First-principles data

GaAl3P3As [Amm2], neutral P-on-Ga antisite, 32-atom cell by HSE06 → calculated widest gap near the Fermi level 0.971 eV, calculated gap between filled and empty levels 0.211 eV
ScIn2AlN4 [R-3m] by r2SCAN → calculated widest gap near the Fermi level 2.252 eV, calculated gap between filled and empty levels 2.252 eV
Cu₂HgSiS₂Se₂ [C2, No. 5] by LAK → calculated widest gap near the Fermi level 0.633 eV, calculated gap between filled and empty levels 0.633 eV
ordered In₀.₈₇₅Al₀.₁₂₅N [P3m1, No. 156], neutral N monovacancy (V_N) (site 1 of 8), 48 atoms/cell by PBEsol (remark: doubtful: the moment doesn't fit the electron count, so bands are partly filled on this k-mesh) → calculated widest gap near the Fermi level 0.292 eV, calculated gap between filled and empty levels 0.000 eV
Rb₂CdNiF₆ [Fm3̄m, No. 225], In-for-Ni substitution (In_Ni), sublattice concentration 1/4 by RS-DDH (remark: not the ground state; doubtful: the moment doesn't fit the electron count, so bands are partly filled on this k-mesh) → calculated widest gap near the Fermi level 5.658 eV, calculated gap between filled and empty levels 0.000 eV, net spin moment of the cell 6 μB, largest spin moment on one atom 1.819 μB
ordered InCl₀.₂₅I₀.₇₅ [Cmmm, No. 65], neutral In monovacancy (V_In) (next to 2 Cl and 4 I), 32 atoms/cell by r²SCAN+rVV10 (remark: doubtful: the cell's symmetry or starting geometry may have kept it from a lower structure) → calculated widest gap near the Fermi level 1.147 eV, calculated gap between filled and empty levels 0.000 eV
SrAg6F8 [R-3] by TM → calculated widest gap near the Fermi level 0.726 eV, calculated gap between filled and empty levels 0.726 eV
K₂WO₃S [P1̄, No. 2] by TASK → calculated widest gap near the Fermi level 4.644 eV, calculated gap between filled and empty levels 4.644 eV
HfPt₃Se₈, Fe-for-Pt substitution (Fe_Pt) (site 2 of 2) in a sheet, sublattice concentration 1/9 by HSE06 (remark: doubtful: the moment doesn't fit the electron count, so bands are partly filled on this k-mesh) → calculated widest gap near the Fermi level 1.057 eV, calculated gap between filled and empty levels 0.000 eV, net spin moment of the cell 1.377 μB, largest spin moment on one atom 1.322 μB
CdMg₄ZnO₆ [Cm, No. 8], neutral Cd self-interstitial (Cdᵢ), 36 atoms/cell by LDA (remark: doubtful) → calculated widest gap near the Fermi level 1.004 eV
SnSiO4 [Cmmm], V substituting for Sn, 1 in 4 by HSE06 → calculated widest gap near the Fermi level 3.085 eV, calculated gap between filled and empty levels 3.085 eV, net spin moment of the cell 1 μB, largest spin moment on one atom 0.872 μB
Ag₂HgSiS₃Se [Cm, No. 8], Fe-for-Si substitution (Fe_Si), sublattice concentration 1/4 by r²SCANh → calculated widest gap near the Fermi level 0.814 eV, calculated gap between filled and empty levels 0.000 eV, net spin moment of the cell 4 μB, largest spin moment on one atom 3.644 μB
monazite-type LaAsO₄, Si-for-As substitution (Si_As), sublattice concentration 1/4 by HSE06 → calculated widest gap near the Fermi level 4.339 eV, calculated gap between filled and empty levels 2.040 eV, net spin moment of the cell 1 μB, largest spin moment on one atom 0.692 μB
Sc₅AlN₆ [P3̄m1, No. 164], neutral O interstitial (Oᵢ), 48 atoms/cell by HSE06 → calculated widest gap near the Fermi level 1.126 eV, calculated gap between filled and empty levels 1.126 eV
orthorhombic KH₂PO₄, As-for-P substitution (As_P), sublattice concentration 1/4 by HSE06 → calculated widest gap near the Fermi level 6.699 eV, calculated gap between filled and empty levels 6.699 eV [experiment: undoped KH2PO4 (I-42d): band gap 7.0 eV (298 K)]
InGaAl₄Sb₆ [Pm, No. 6], Hg-for-In substitution (Hg_In), sublattice concentration 1/4 by HSE06 → calculated widest gap near the Fermi level 1.143 eV, calculated gap between filled and empty levels 0.000 eV